First-principles data

compound & space group & theory & result \\
\hline
Mg$_{3}$RhAg$_{2}$ & P4/mmm, no. 123 & r2SCAN meta-GGA & average QTAIM atomic volume of Mg 5.9 Å³; average QTAIM atomic volume of Rh 27.5 Å³; average QTAIM atomic volume of Ag 28.1 Å³ \\
Ce6CoBr10 & P-1 & r²SCAN+rVV10 & average volume per atom 33.3 Å³ per atom \\